With DFT-PBEsol, we obtain for YC in Cmcm (on the lattice of YB) an average DOS within approximately ±0.2 eV of the Fermi level of 0.498 states/eV per atom and a ⟨vF⟩ of 4.562 10⁵ m/s. Calculations on tetragonal RhTi (-1% isotropic strain within the (001) plane) with DFT-r2SCAN yield an average DOS within approximately ±0.2 eV of the Fermi level of 1.123 states/eV per atom, a ⟨vF⟩ of 3.807 10⁵ m/s, a ΔE vs. the undeformed cell of 1.964 meV/atom and an avg. in-plane stress (+ = tension) of -2.347 GPa. With TM, we obtain for Ca2MgPt4Ge3 in P-4m2 an average DOS within approximately ±0.2 eV of the Fermi level of 0.576 states/eV per atom. Calculations on V2C in P-3m1 with TPSS yield an average DOS within approximately ±0.2 eV of the Fermi level of 0.481 states/eV per atom. Calculations on ZrPd2NiSi4 in Pm (+2.25% biaxial strain in the (100) plane, other dimensions held) with DFT-r2SCAN yield an average DOS within approximately ±0.2 eV of the Fermi level of 0.439 states/eV per atom, a ΔE vs. the undeformed cell of 11.06 meV/atom and an avg. in-plane stress (+ = tension) of 3.114 GPa. Calculations on monoclinic Hg2Pb2STe3 in C2/m with DFT (LDA) yield an average DOS within approximately ±0.2 eV of the Fermi level of 0.252 states/eV per atom. With MVS, we obtain for monoclinic Ag3AuBa3In2 in Cm (+0.5% isotropic strain within the (100) plane) an average DOS within approximately ±0.2 eV of the Fermi level of 0.650 states/eV per atom. Calculations on Rb4IrS4 in C2/m (on the lattice of Cs4IrS4) with DFT-PBEsol yield an average DOS within approximately ±0.2 eV of the Fermi level of 0.474 states/eV per atom, a spin polarization near the Fermi level of -88.92 %, a modulus of rigidity (Hill average) of 5.88 GPa, a modulus of elasticity (Hill average) of 14.95 GPa, a highest spin magnetic moment among all atomic sites of 1.239 Bohr magnetons and a polycrystalline Poisson's ratio ν (Hill average) of 0.270. With EV93, we obtain for Fe3Co4Sn2 in P-3m1 (on the lattice of Fe3Co4Ge2) an average DOS within approximately ±0.2 eV of the Fermi level of 0.623 states/eV per atom, a spin polarization near the Fermi level of -41.54 % and a highest spin magnetic moment among all atomic sites of 2.801 Bohr magnetons. Calculations on orthorhombic Al2AsGaP2 in Immm (pressure: 10 GPa) with DFT-PBEsol yield an average DOS within approximately ±0.2 eV of the Fermi level of 0.387 states/eV per atom. With r²SCAN+SOC, we obtain for monoclinic Al2InN2Sb in Cm an average DOS within approximately ±0.2 eV of the Fermi level of 0.181 states/eV per atom. With r²SCAN-L, we obtain for trigonal Ga2MgPt2Sc in P-3m1 an average DOS within approximately ±0.2 eV of the Fermi level of 0.435 states/eV per atom. Calculations on monoclinic Co4Ga2LaY2 in C2/m (+2.25% uniaxial strain parallel to [001]) with WC yield an average DOS within approximately ±0.2 eV of the Fermi level of 1.161 states/eV per atom, a spin polarization near the Fermi level of -31.75 % and a highest spin magnetic moment among all atomic sites of 0.834 Bohr magnetons. Calculations on NbCo2B4 in Immm (on the lattice of CrCo2B4) with DFT-r2SCAN yield an average DOS within approximately ±0.2 eV of the Fermi level of 0.215 states/eV per atom, a modulus of rigidity (Hill average) of 275.9 GPa, a modulus of elasticity (Hill average) of 691.1 GPa, a polycrystalline Poisson's ratio ν (Hill average) of 0.252, an aggregate compressional wave velocity VP of 10.19 km/s and a shear sound speed (polycrystalline) of 5.865 km/s. With DFT (LDA), we obtain for NbC in P-6m2 an average DOS within approximately ±0.2 eV of the Fermi level of 0.806 states/eV per atom and a ⟨vF⟩ of 3.742 10⁵ m/s. Calculations on tetragonal Bi2CdSn in P4/mmm with DFT-HSE06 yield an average DOS within approximately ±0.2 eV of the Fermi level of 0.443 states/eV per atom and a ⟨vF⟩ of 10.64 10⁵ m/s. Calculations on tetragonal Co3Si5W in I-4m2 (+0.8% isotropic strain within the (001) plane) with DFT-PBEsol yield an average DOS within approximately ±0.2 eV of the Fermi level of 0.281 states/eV per atom, a ΔE vs. the undeformed cell of 1.529 meV/atom and an avg. in-plane stress (+ = tension) of 2.443 GPa. Calculations on BaMoBiO6 in P312 (on the lattice of BaMoSbO6) with LAK yield an average DOS within approximately ±0.2 eV of the Fermi level of 0.306 states/eV per atom. With DFT (LDA), we obtain for rhombohedral Nb3Pd2Ti3 in R32 an average DOS within approximately ±0.2 eV of the Fermi level of 0.820 states/eV per atom. With DFT (LDA), we obtain for rhombohedral MgPb2S5Sn2 in R3m an average DOS within approximately ±0.2 eV of the Fermi level of 0.018 states/eV per atom. Calculations on hexagonal Ba3GaIn2Mg3 in P-62m (+1% isotropic strain within the (11-20) plane) with DFT-PBEsol yield an average DOS within approximately ±0.2 eV of the Fermi level of 0.849 states/eV per atom, a ΔE vs. the undeformed cell of 0.859 meV/atom and an avg. in-plane stress (+ = tension) of 0.470 GPa. With BLYP, we obtain for tetragonal Al3NiPtRh in P4mm (+1.2% uniaxial strain parallel to [110]) an average DOS within approximately ±0.2 eV of the Fermi level of 0.402 states/eV per atom. Calculations on cubic Al2Ir in Fm-3m (under uniaxial strain of +2% in the [111] direction, other dimensions fixed) with DFT-HSE06 yield an average DOS within approximately ±0.2 eV of the Fermi level of 0.360 states/eV per atom and a ⟨vF⟩ of 10.04 10⁵ m/s. With DFT-r2SCAN, we obtain for CsCl-type InRh (+3% isotropic strain within the (001) plane) an average DOS within approximately ±0.2 eV of the Fermi level of 0.514 states/eV per atom, a ⟨vF⟩ of 4.330 10⁵ m/s, a ΔE vs. the undeformed cell of 12.09 meV/atom and an avg. in-plane stress (+ = tension) of 5.443 GPa.